We ran SevenNet-l3i5+D3(BJ) (machine-learned potential) on the (100) surface of RbTlO (P4/nmm) (10.2 Å film) and found that its surface energy is 0.22 J/m^2. When tin-site aluminum (Al_Sn) in O3SnZn (#13) (x_Al = 25%) is calculated with PBE (remark: doubtful: the moment doesn't fit the electron count, so bands are partly filled on this k-mesh), the net spin magnetic moment per cell is 0.875 μB and the largest local spin magnetic moment μ_spin is 0.263 μB. When the (11-20) surface plane of STi (#187) (film 11.4 angstroms in thickness) is calculated with optB88-vdW (remark: doubtful: it includes the strain energy of another functional's geometry), the surface energy is 1.87 J/m^2. When MoTe4W (#8) is calculated with HSE06@PBE, the theoretical electronic band gap is 1.25 eV. When the (100) surface of GeZrO4 (Cmmm) (9.8 Å film) is calculated with r2SCAN, the mean distance to the closest neighbouring atom is 1.905 angstrom, the film thickness measured between the outermost atomic centers is 9.157 angstrom and the shortest interatomic contact is 1.792 angstrom. We ran PBE0@PBE on the (100) surface plane of O2Zr (#137) (film 9.0 angstroms in thickness) and found that its theoretical electronic band gap is 5.64 eV. Measurements on bulk O2Zr (tetragonal, P42/nmc) find a band gap of 5.8 eV. When copper-site nickel (Ni_Cu) in θ-Al2Cu (#140) (1 out of 8) is calculated with PBE, the density of states within about 0.4 eV of the Fermi energy is 0.351 states/eV per atom. When the (010) surface plane of GeO6Te2 (#14) (film 6.9 angstroms in thickness) is calculated with PBEsol, the electron affinity (EA) is 4.03 eV. We ran PBEsol on a neutral magnesium-site vacancy (V_Mg) in MgN2Si (#156) (36-site supercell, all Δμ = 0 relative to the elemental phases) and found that its formation energy E_f is 5.53 eV. When Mg2N4SiSn (#4) is calculated with r2SCAN+D3(BJ)-ATM (remark: doubtful), the directionally averaged hole effective mass (harmonic mean) is 1.856 m0. When C8NbSi4Ta3 (#156) is calculated with PBEsol, the density of states within about 0.4 eV of the Fermi energy is 0.238 states/eV per atom. When LiNiO2 (#12) is calculated with PBE, the ⟨vF⟩ is 1.396 10⁵ m/s and the largest local spin magnetic moment μ_spin is 0.721 μB. When the (10-10) surface plane of CNZr2 (#166) (film 3.8 angstroms in thickness) is calculated with LDA, the WF is 2.98 eV. We ran PBE on molybdenum-site rhenium (Re_Mo) in beta-Ge2Mo (1 out of 9) and found that its substitution energy is 0.73 eV. When indium-site lead (Pb_In) (site 4 of 4) in BiIn2Pd2 (#156) (x_Pb = 25%) is calculated with PW91, the density of states within about 0.4 eV of the Fermi energy is 0.450 states/eV per atom. When the (101) surface of gamma-TiAl (P4/mmm) (9.2 Å film) is calculated with r2SCAN, the density of states within about 0.2 eV of the Fermi energy is 1.115 states/eV per atom.